First-principles data

1. face-centered cubic titanium: DFT (PBE) DOS within ~0.2 eV of E_F 1.558 states/eV per atom, mean carrier speed at the Fermi energy 3.755 10⁵ m/s
2. MnCoSn2 (Fm-3m, no. 225): DFT (PBEsol) (remark: not the ground state) DOS within ~0.2 eV of E_F 1.482 states/eV per atom, mean carrier speed at the Fermi energy 2.156 10⁵ m/s, spin polarization ratio near the Fermi energy -55.56 %, largest local magnetic moment (spin contribution) 2.532 μ_B